Computed values

Fm-3m KCl(100) on R-3m KPrS2(0001), fit 3 by r²SCAN+rVV10 with HSE06 band edges (remark: 4f levels left out) → valence offset (film less substrate) -2.86 eV, conduction offset (film less substrate) 0.661 eV
tetragonal LaOBr(001) covered by fcc Al(111), lattice match 2 by r²SCAN+rVV10 (remark: this method failed a lab check: work of separation) → work of separation 0.254 J/m²
In0.3125Ga0.6875As0.75P0.25/In0.4375Al0.5625P, coherently strained to (001)-oriented GaAs0.9375P0.0625 by HSE06 + SOC → electron barrier from the first layer into the second 0.222 eV, hole barrier from the first layer into the second 0.795 eV, calculated first layer's gap 1.17 eV, calculated second layer's gap 2.18 eV
hexagonal Nb2AlC(0001) covered by hexagonal TaS2(0001) by r²SCAN+rVV10 → work of separation 3.17 J/m², shortest distance across 2.44 Å, contact potential 1.22 eV
cubic CaO(100) covered by hexagonal Zn(0001) by r²SCAN+rVV10 → shortest distance across 2.05 Å, interface dipole 1.79 eV
hexagonal MnBi(10-11) covered by monoclinic TaSe3(10-1) by r²SCAN+rVV10 → work of separation 1.01 J/m², shortest distance across 2.39 Å, contact potential 1.72 eV
Pt3La/a-ZrO2 interface by DFT (r2SCAN) (remark: a learned potential made the glass) → work function of the parted electrode 3.10 eV, unrelaxed work of separation 2.52 J/m²
tetragonal LiTa6C6F2 (space group P-4m2), partner: Cu(111) by DFT (r2SCAN) → work of adhesion to Cu(111) by r2SCAN 0.17 J/m², wetting ratio with Cu(111) by r2SCAN 0.05, energy of the interface with Cu(111) by r2SCAN 2.00 J/m²